ZrS<sub>2</sub> [P4<sub>2</sub>/nmc] was studied in DFT-LDA, where its volume per atom equals 20 Å³ per atom.